Calculated properties

HSE06 gives LaYO2(O2) (space group Cm) (temperature: 600) a BTE-calculated κ_latt in the direction of easiest heat flow at 600 K (DFT-HSE06) of 4.01 W/(m K), a directionally averaged lattice thermal conductivity κL of the isotopically pure crystal at 600 K from the HSE06 phonon BTE of 3.61 W/(m K), a τ_4ph⁻¹/τ_tot⁻¹ for heat-carrying phonons at T = 600 K (HSE06, Boltzmann equation) of 10.4 %, a phonon mean free path at 50% cumulative lattice thermal conductivity at 600 K (BTE, HSE06) of 11.7 nm, an aa component of the lattice thermal conductivity tensor at 600 K (phonon Boltzmann equation, DFT-HSE06) of 3.96 W/(m K) and a b-axis lattice thermal conductivity at 600 K (HSE06, phonon BTE) of 3.81 W/(m K).

HSE06 predicts that Mg6ZrO8 (space group Fm-3m) has a BTE-calculated κ_latt in the direction of easiest heat flow at 600 K (DFT-HSE06) of 3.97 W/(m K).

HSE06 predicts that SrV4O9 (space group P4/n) (temperature: 600) (remark: without scattering by spins) has a BTE-calculated κ_latt in the direction of easiest heat flow at 600 K (DFT-HSE06) of 4.01 W/(m K), a directionally averaged lattice thermal conductivity κL of the isotopically pure crystal at 600 K from the HSE06 phonon BTE of 3.21 W/(m K), an aa component of the lattice thermal conductivity tensor at 600 K (phonon Boltzmann equation, DFT-HSE06) of 4.01 W/(m K), a b-axis lattice thermal conductivity at 600 K (HSE06, phonon BTE) of 4.01 W/(m K) and a c-axis lattice thermal conductivity at 600 K from the Boltzmann transport equation with HSE06 of 1.58 W/(m K).

HSE06 predicts that SrCa5O6 (space group C2/m) has a BTE-calculated κ_latt in the direction of easiest heat flow at 600 K (DFT-HSE06) of 4.43 W/(m K).

HSE06 predicts that Cr2SiO4 (space group Fddd) (temperature: 600) (remark: without scattering by spins) has a BTE-calculated κ_latt in the direction of easiest heat flow at 600 K (DFT-HSE06) of 10.52 W/(m K), a directionally averaged lattice thermal conductivity κL of the isotopically pure crystal at 600 K from the HSE06 phonon BTE of 6.80 W/(m K), an aa component of the lattice thermal conductivity tensor at 600 K (phonon Boltzmann equation, DFT-HSE06) of 6.77 W/(m K), a b-axis lattice thermal conductivity at 600 K (HSE06, phonon BTE) of 3.06 W/(m K) and a c-axis lattice thermal conductivity at 600 K from the Boltzmann transport equation with HSE06 of 10.52 W/(m K).